Calculations on Na2Sr3CeO6 (C2/m) with DFT-r2SCAN yield a V_zz(Na) of 0.56 ×10²¹ V/m², a sodium electric field gradient (EFG) asymmetry parameter of 0.29, an absolute value of the nuclear quadrupole coupling constant of sodium of 1.40 MHz, a maximum sodium nuclear quadrupole resonance (NQR) frequency of 0.710 MHz, a V_zz(Ce) of -5.42 ×10²¹ V/m² and a cerium electric field gradient (EFG) asymmetry parameter of 0.37.

With r2SCAN shifted to the HSE06 gap, we obtain for Cr3GaSe5 (No. 12) a theoretical blueshift of the absorption onset from the bandgap of 0.42 eV, a direct absorption onset at α = 10 μm⁻¹ of 1.66 eV, an α_direct at λ = 589 nm of 28 per μm and an ideal solar cell efficiency η (thickness L = 0.5 μm, direct absorption) of 16.9 %.

With r2SCAN+rVV10, we obtain for Sr7PoBr12 (No. 148) an average Bader volume of Sr of 20.0 Å³, an average Bader volume of Po of 52.1 Å³ and an average Bader volume of Br of 45.9 Å³.

Calculations on In2Ca3 (No. 15) with DFT-r2SCAN yield a PDOS(E_F) of calcium 3d orbitals per eV per atom of Ca of 0.39, a PDOS(E_F) of indium 5s orbitals per eV per atom of In of 0.032 and a PDOS(E_F) of indium 5p orbitals per eV per atom of In of 0.73.

Calculations on Ga4Fe4La3 (No. 217) with DFT-r2SCAN yield a g(E_F) of 0.47 per eV per atom.

With DFT-r2SCAN, we obtain for Zn6Zr5Y (No. 71) a CIELAB lightness of 79, a CIELAB red-green coordinate a* of 1, a color parameter b* of 2 and a C* value in CIELAB color space of 2.

With DFT-HSE06, we obtain for Mo2WS6 (No. 187) a theoretical minimum direct band gap of 1.92 eV, a theoretical band gap with SOC of 1.40 eV and a theoretical direct band gap with SOC of 1.66 eV.

Calculations on Tl6PaCl12 (R-3) with r2SCAN+rVV10 yield a maximum ρλ over the transport axes of 785 ×10⁻¹⁶ Ω m² and a transport spin polarization P_t of -95 %.